DFT (r2SCAN) gives KZrO2 [R-3m] a minimum ħω_p over polarizations of 1.19 eV, a flat-surface absorptance averaged over the solar spectrum of 51 %, a Q_LSP (−ε′/ε″) at 633 nm of 0.00, a reflectivity at 633 nm of 53 %, a light transmittance τ_v of a layer of thickness 10 nm under daylight illumination of 91 % and a ΔR between polarizations at 633 nm of 52 points.